Computed values

NbMoN2 (P63/mmc), on the lattice of WMoN2 / PBEsol / computed band gap: 0.00 eV
wurtzite InN, uniaxial [1-100] strain of +0.75% / HSE06 / computed band gap: 0.48 eV [experimental value: unstrained InN (wurtzite, P63mc): band gap = 0.7 eV (298 K, approximate)]
In2ScAlO6 (P-6m2) / PBEsol / computed band gap: 2.18 eV
Ti2ZrHfO8 (C222, No. 21), +2% biaxial strain parallel to (100) / PBE / computed band gap: 2.23 eV
V3MoO8 (Cm, No. 8), at 12 gigapascals / PBE+U / computed band gap: 0.00 eV
ZnPbSTe (Pmmn, No. 59) / r²SCAN / computed band gap: 0.21 eV
ZrHf2O6 (Immm, No. 71), at 9 gigapascals / HSE06@PBE / computed band gap: 5.59 eV
CoRu2MnGe2 (P3m1, No. 156), in the unit cell of MnFe2CoGe2 / PBEsol / computed band gap: 0.00 eV
NbTaNa2O6 (Amm2, No. 38), uniaxial [010] strain of +1.6% / HSE06@PBE / computed band gap: 4.14 eV
ordered Sn0.25Si0.75O2 (C2, No. 5) / HSE06 / computed band gap: 5.29 eV
Co11Rh (Pmm2, No. 25), at 20 gigapascals / PBEsol / computed band gap: 0.00 eV
NbTaAsP (Cm, No. 8), -2.25% biaxial strain parallel to (010) / r²SCAN / computed band gap: 0.00 eV
MoSeTe, sheet / TPSS / computed band gap: 1.36 eV
Nb2BAs (P63/mmc, No. 194) / LDA / computed band gap: 0.00 eV
MgAg2Au (Fm-3m) / PBEsol / computed band gap: 0.00 eV
HfTiSSe3 (P3m1), +0.75% uniaxial strain along [11-20] / PBE+D3(BJ) / computed band gap: 0.00 eV
ordered ReSe1.5S0.5, nanosheet, biaxial in-plane strain ε = -0.75% / PBEsol / computed band gap: 1.36 eV
CsFeS2 (Immm), +0.5% uniaxial strain along [010] / PBEsol / computed band gap: 0.77 eV
SnHfO4 (P-4m2, No. 115) / LDA / computed band gap: 1.82 eV
ordered Si0.5Ge0.5 (R-3m, No. 166) / HSEsol / computed band gap: 0.93 eV [experimental value: Si0.5Ge0.5 (alloy, amorphous): optical gap = 1.43 eV (film, hydrogenated a-Si,Ge:H, about 50 at.% Ge, magnetron sputtered, Tauc plot)]
GeSb2Se2Te2 (R3m) / rev-vdW-DF2 (remark: doubtful: the k-points may have missed a band edge, or a crossing of bands) / computed band gap: 0.15 eV
EuPbS2 (R-3m), -4.5% biaxial strain in the (0001) plane, other dimensions held / PBE (remark: doubtful: the gap is so narrow that the bands may be crossed or inverted) / computed band gap: 0.03 eV
In3Sb3P4As2 (Cm, No. 8) / PBE / computed band gap: 0.00 eV
AlGa2As3 (Imm2, No. 44) / HSE06@PBE / computed band gap: 1.70 eV